Calculated properties

Compound & Space group & Case & Functional & Remark & Result & lab value \\
\hline
rhombohedral LaGaO3 & R-3c, no. 167 & - & r2SCAN+D3(BJ)-ATM & - & electron effective mass 0.49 m_e & - \\
Cs2KNa3I6 & Cm, no. 8 & - & DFT-r2SCAN & - & formation energy -1.71 eV/atom & - \\
Ga6Al2P5As3 & Pm, no. 6 & Va_Ga (q = 0) defect (site 3 of 6), vs. pure elements, 32 atoms/cell & DFT-r2SCAN & - & formation energy 3.85 eV & - \\
AgCuAl4 & P3m1, no. 156 & (11-20) surface plane, t_film = 5.7 Å & HISS & doubtful: the cells may differ in a second way, such as a distortion that only some of them made, so their differences needn't come from the stated change & density of states within about 0.2 eV of the Fermi level 0.290 states/eV per atom & - \\
Ag8Ga & I4/mmm, no. 139 & H_i (q = 0) defect, 27-atom supercell & DFT (LDA) & - & density of states within about 0.4 eV of the Fermi level 0.260 states/eV per atom & - \\
MgPtPdGe & F-43m, no. 216 & Al_Ge defect, 1 out of 8 & DFT-r2SCAN & - & density of states within about 0.4 eV of the Fermi level 0.401 states/eV per atom & - \\
Ti4In & Immm, no. 71 & (010) surface plane, t_film = 5.8 Å & DFT-r2SCAN & - & surface energy 1.91 J/m2 & - \\
Sc2S3 & Fddd, no. 70 & La_Sc defect (site 2 of 2), with 12.5% lanthanum & HISS & - & computed widest gap near the Fermi level 2.623 eV; computed gap between filled and empty levels 2.623 eV & undoped Sc2S3 (Fddd): band gap = 2.8 eV \\